DFT results

When BeTe (space group F-43m) (+1% biaxial strain in the (111) plane) is calculated with DD-PBE0, the theoretical E_g (direct) is 4.289 eV. Experiment gives unstrained BeTe (zinc blende, F-43m) a smallest direct gap of 4.1 eV (300 K, optical reflection).
When BaB2GeO6 (space group R-3) is calculated with r2SCAN+rVV10, the theoretical E_g (direct) is 5.157 eV.
When CdPbF6 (space group R-3) is calculated with DD-r2SCANH, the theoretical E_g (direct) is 6.928 eV.
We ran HSE06 on TiSiC2 (space group P-4m2) (-1% uniaxial strain along [001]) and found that its theoretical E_g (direct) is 1.113 eV.
When GaNH2 (space group R3m) is calculated with rev-vdW-DF2, the theoretical E_g (direct) is 3.294 eV.
When NaK2Cl3 (space group I4/mmm) is calculated with DD-r2SCANH, the theoretical E_g (direct) is 8.703 eV.
We ran HSE06 on CsTaO3 (space group Cmmm) and found that its theoretical E_g (direct) is 3.632 eV.
We ran HSE06 on Li4RaSb2 (space group R-3m) (-1% biaxial strain in the (0001) plane) and found that its theoretical E_g (direct) is 1.423 eV, its E(ε) − E(0) is 1.292 meV atom⁻¹ and its mean biaxial stress (tension positive) is -0.834 GPa.